Computed values

When Co6Ga5Al (Cmmm) is calculated with r2SCAN, the density of states at the Fermi energy is 0.31 per eV per atom.
When Mn2Ru (Fd-3m) is calculated with r2SCAN, the main component Vzz of the EFG tensor at Mn is -0.90 ×10²¹ V/m², the EFG asymmetry parameter η at the Mn site is 0.84, the magnitude of the Mn quadrupole coupling constant is 7.15 MHz, the highest ν_NQR(Mn) is 1.94 MHz, the main component Vzz of the EFG tensor at Ru is -1.45 ×10²¹ V/m² and the EFG asymmetry parameter η at the Ru site is 0.48.
When Ba2Ag3Ga (Imm2) is calculated with r2SCAN, the Drude plasma frequency is 3.12 eV, the Fermi velocity vF (rms) is 4.07 ×10⁵ m/s, the electrical resistivity times electron MFP is 24.9 ×10⁻¹⁶ Ω m², the plasma frequency along the direction where it is lowest is 2.23 eV, the maximum plasma energy ħω_p is 3.99 eV and the ρλ product along the best axis is 18.8 ×10⁻¹⁶ Ω m².
When Rb2Ce2Se5 (Cmce) is calculated with r²SCAN+rVV10, the total magnetic moment per atom is 0.0 μB/atom.